Calculated properties

CaLa2Au3 (Cmmm)
functional: r2SCAN
ρλ figure of merit along the worst transport axis: 18.1 ×10⁻¹⁶ Ω m²

Mo₄TaSi₃ (I4/mcm)
functional: r2SCAN
ρλ figure of merit along the worst transport axis: 21.8 ×10⁻¹⁶ Ω m²

ZnMnLa₂C (P4/mmm)
functional: r2SCAN
ρλ figure of merit along the worst transport axis: 37.0 ×10⁻¹⁶ Ω m²

Ca3Rh (Pnma)
functional: r2SCAN
ρλ figure of merit along the worst transport axis: 34.7 ×10⁻¹⁶ Ω m²